- Cu [Fm-3m, cubic], (100) cleavage through a layer of substitutional Mg on Cu sites, Γ_Mg = 3.92 nm⁻² (1 per 4 primitive 2D cells), cell charge q = 0, cleaved between atomic planes spaced by 1.79 Å: RPBE on rescaled r2SCAN geometries (remark: the same calculation in r2SCAN missed its lab check) change in the relaxed work of separation per Mg atom (its segregation energy from the crystal to the new surface, negative if it embrittles) -0.43 eV, relative change in the relaxed work of separation (from the pure crystal's) -10.3 %